DFT results

r2SCAN+rVV10 run on a free-standing (0001) film of 4 cation layers cut from wurtzite (P63mc) GaN, 2×2 cell, with 1 × (N³⁻ added on the positive face and N³⁻ taken off on the negative face) per 35 Å² cell (remark: not checked against measurements; unsure, as the film's gap is nearly or fully closed in r2SCAN+rVV10; rough) finished: singlet-to-triplet excitation energy = 0.8 eV
r2SCAN+rVV10 run on a free-standing (010) film of 8 cation layers cut from antipolar orthorhombic (Pbca) HfO2, indexed on a 10.0 × 5.2 × 5.0 Å cell, bare (remark: not checked against measurements; rough) finished: singlet-to-triplet excitation energy = 4.5 eV
r2SCAN+rVV10 run on substrate-free Hf0.5Zr0.5O2 film with a thickness of 6 cation layers, cut parallel to the (001) plane of the polar Pca21 crystal, polar axis along [001], Hf and Zr ordered in alternate layers, 1×2 supercell, OH⁻ and H⁺ adsorbed on the positive and negative faces respectively, 2 of each per 53 Å² (remark: not checked against measurements; rough) finished: singlet-to-triplet excitation energy = 4.5 eV
r2SCAN+rVV10 run on unsupported ultrathin film of rutile-phase TiO2 (P42/mnm) consisting of 6 cation planes parallel to (100), peroxo groups on both faces, from 2 extra O on each per 54 Å², 2×2 cell (remark: not checked against measurements; rough) finished: singlet-to-triplet excitation energy = 2.7 eV
r2SCAN+rVV10 run on vacuum-separated ZrO2 (010) slab containing 6 cation layers and constructed from the monoclinic structure (space group P21/c), surface loading of 1 NH3 for every 27 Å² of each face (remark: not checked against measurements; rough) finished: singlet-to-triplet excitation energy = 4.3 eV